DFT results

disordered RuO2 layer on Ru(0001), with 3.8 OH per nm² (a model of ruthenium's native oxide) versus amorphous SiO2 with 4.1 OH per nm², initial uptake of tricarbonyl(trimethylenemethane)ruthenium after the inhibitor (dimethylamino)trimethylsilane (100 Pa; a layer with a one-molecule gap in each cell wherever it stays), precursor at 10 Pa / transition-state theory on rev-vdW-DF2//r2SCAN+rVV10 (no better than guessing on published processes) (remark: this method missed its lab check on sticking probabilities; first steps on ideal surfaces, not a film's selectivity; one patch of a glass that a learned potential made; the limits are for a further step that takes 1 s or no time; the reference surface relaxed to a lower form; the slab has a lower form; this approach missed its lab check on selectivity; uptake on SiO2 is rough; uptake on oxidised Ru is rough) / lower limit of log10 of the uptake rate on oxidised Ru over that on SiO2 at 250 °C: 2.6 / upper end of the estimated range of log10 of the oxidized Ru to SiO2 uptake rate ratio at 250 °C: 5.1